Computed values

* reaction of Nb(CH₃O)₅ with HI to form Nb(CH₃O)₄I and CH₃OH in the gas phase: ωB97X-D3(BJ) Nb-I distance (new bond in the first product) 2.74 Å, Nb-I Mayer bond order (new bond in the first product) 0.89, Hirshfeld charge on the Nb in the first product 0.90 e, H-O distance (new bond in the second product) 0.96 Å, H-O Mayer bond order (new bond in the second product) 0.98